First-principles data

LaSc2ZnN (P4/mmm, no. 123) was studied in r2SCAN (remark: without LO-TO splitting), where its highest Γ-point phonon frequency equals 410 cm^-1.
PbCaSn2O6 (P4/mmm, no. 123) was studied in AM05 (remark: without LO-TO splitting), where its highest Γ-point phonon frequency equals 800 cm^-1.
Cs2NaBi (P63/mmc, no. 194) was studied in PBEsol (remark: without LO-TO splitting), where its highest Γ-point phonon frequency equals 126 cm^-1.
Cd5ZnSe4Te2 (P3m1, no. 156) was studied in SOGGA (remark: without LO-TO splitting), where its highest Γ-point phonon frequency equals 218 cm^-1.
Within SevenNet-0+D3(BJ) (machine-learned potential), Ag2MnWO6 (R3, no. 146) (remark: without LO-TO splitting) is found to have a highest Γ-point phonon frequency of 705 cm^-1.
MgSnBi2 (P4/mmm, no. 123) was studied in PET-OMat-S (machine-learned potential) (remark: without LO-TO splitting), where its highest Γ-point phonon frequency equals 127 cm^-1.
Within PBEsol, B4 MgSe (remark: without LO-TO splitting) is found to have a highest Γ-point phonon frequency of 289 cm^-1.
Within PET-MAD-S 1.6 (machine-learned potential), Au2CuSnTe4 (I-42m, no. 121) (remark: without LO-TO splitting) is found to have a highest Γ-point phonon frequency of 172 cm^-1.
Li2CdGeSe3Te (Cm) was studied in MACE-MPA-0 (machine-learned potential) (remark: without LO-TO splitting), where its highest Γ-point phonon frequency equals 334 cm^-1.
In3PbBi (P21/m, no. 11) was studied in MACE-MPA-0 (machine-learned potential) (remark: doubtful; without LO-TO splitting), where its highest Γ-point phonon frequency equals 87 cm^-1.
Within MACE-MPA-0 (machine-learned potential), B5N3As2 (Cm, no. 8) (remark: doubtful: it relaxed to a cell whose proportions differ from the given one's by over 8%; without LO-TO splitting) is found to have a highest Γ-point phonon frequency of 916 cm^-1.
V4Fe4Zn3Cu (I4mm) was studied in SevenNet-0 (machine-learned potential) (remark: without LO-TO splitting), where its highest Γ-point phonon frequency equals 303 cm^-1.
Within PET-OMat-S+D3(BJ) (machine-learned potential), KTlCdZrS4 (I222) (remark: without LO-TO splitting) is found to have a highest Γ-point phonon frequency of 347 cm^-1.
Within PET-OMat-S (machine-learned potential), Pd7PbP2 (I4/mmm) (remark: without LO-TO splitting) is found to have a highest Γ-point phonon frequency of 302 cm^-1.
Sr2CaAl7 (P-4m2, no. 115) was studied in PBEsol (remark: without LO-TO splitting), where its highest Γ-point phonon frequency equals 350 cm^-1.
Li4Zn5 (I4/mmm, no. 139) was studied in PET-OMat-S (machine-learned potential) (remark: without LO-TO splitting), where its highest Γ-point phonon frequency equals 394 cm^-1.